With TASK, we obtain for an O vacancy with added F near the interface of amorphous Al2O3 on amorphous SiO2 (5.2 Å into the amorphous Al2O3 from interface 1) (remark: one site in one model; shallow levels aren't counted; includes a wider rearrangement of the stack) a stable charge state at the a-Al₂O₃ VBM of 1 e and a q(E_F = E_CBM), a-Al₂O₃ of -1 e.